DFT results

iodine abstraction by the Si-terminated CoSi2(111) surface (SiI2N(C(CH3)(NCH(CH3)2))(CH(CH3)2)* → SiIN(C(CH3)(NCH(CH3)2))(CH(CH3)2)* + I*) / r²SCAN+rVV10//rev-vdW-DF2 (remark: not checked against measurements) / reaction energy (each species adsorbed separately) -0.78 eV
the reaction CH3C(CH2)CH2* → tmm* + H* on Ru(0001), tmm: trimethylenemethane / RPBE//rev-vdW-DF2 (remark: not checked against measurements) / reaction energy (each species adsorbed separately) -0.44 eV
α-cristobalite SiO2(101) with single silanols (one OH per surface Si) at 4.9 per nm², reaction O-SiMe2(NMe2)* + OH → O-SiMe2(NMeCH2)* + H2O (hydrogen abstraction by a radical; following O-H* + SiMe2(NMe2)2 → O-SiMe2(NMe2)* + HNMe2; the grafted Si is bonded to one O of the surface), lateral cell area of 1.63 nm² / HSE06-D3(BJ)//r²SCAN+rVV10 (remark: not checked against measurements) / reaction energy (from the separated reactants to the separated products) -1.03 eV / reaction energy (from the separated reactants to the adsorbed products, before desorption) -1.28 eV / desorption energy of the gaseous product 0.24 eV
Cu2O(100) surface bearing 5.6 bridging OH groups per nm², representing the native oxide of copper, reaction SiMe3(NMe2) → SiMe3* + NMe2* (with further changes of bonds; SiMe3(NMe2) = (dimethylamino)trimethylsilane), slab cell with a surface area of 1.43 nm² / optB88-vdW//r²SCAN+rVV10 (remark: not checked against measurements; other bonds change too) / reaction energy (from the separated reactants to the adsorbed products) -1.39 eV